LDA run on WNbS2Se2 [P-6m2] (remark: doubtful: it includes the strain energy of another functional's geometry) finished: formation energy = -0.9 eV/atom